First-principles data

Ti4CoGa3 (P4/mmm) / RPA@PBEsol (remark: doubtful: it includes the strain energy of another functional's geometry) / E_f: -0.44 eV atom⁻¹
Pd₅SnTe₂ (I4/mmm), +2% biaxial strain in the (001) plane / r2SCAN+D3(BJ) / cell volume per atom: 20.0 A^3/atom
Hf₁₀Al₆N (P3̄1m) / PET-OMat-S (machine-learned potential) / lowest optical phonon frequency at Γ (imaginary shown as negative): -52.48 cm⁻¹
CsScHgF₆ (P312) / PBEsol / E_f: -2.87 eV atom⁻¹